Simulation summary

HSE06+D3(BJ) run on an O vacancy with added H near the interface of amorphous HfO2 on monolayer MoS2, 1.1 Å into the amorphous HfO2 from interface 1 (remark: one site in one model; one charge is only metastable; the passivant doesn't stay bonded at the defect; includes a wider rearrangement of the stack; a broken-symmetry spin state; this method missed its lab check) finished: ε(+1/0) − E_VBM (monolayer MoS2) = 3.25 eV
HSE06+D3(BJ) run on hydrogen interstitial (H_i) in the vicinity of the monolayer MoS2/a-SiO2 interface, 0.4 Å from interface 1 on the monolayer MoS2 side, q = +1: bonded to 1 O, q = -1: bonded to 1 H (remark: one site in one model; includes a wider rearrangement of the stack; the defect moves or rebonds away from this site; its depth differs with its charge; this method missed its lab check) finished: ε(+1/-1) − E_VBM (monolayer MoS2) = 1.66 eV, EC − ε(+1/-1) for monolayer MoS2 = 0.46 eV, trap energy ET − EV for the +1/-1 transition, with respect to the a-SiO2 valence band = 4.36 eV, E_CBM(a-SiO2) − ε(+1/-1) = 3.11 eV